First-principles data

Calculations on rhombohedral Eu2Cu3Ag6In8 in R-3m with a learned potential, on a structure that the potential relaxed and DFT didn't yield a volume by a learned potential, on a structure that it relaxed and DFT didn't of 20.02 Å³ per atom, a formation energy by a learned potential, on a structure that it relaxed and DFT didn't of -0.230 eV per atom and an energy above rivals by a learned potential, on a structure that it relaxed and DFT didn't of 15 meV per atom.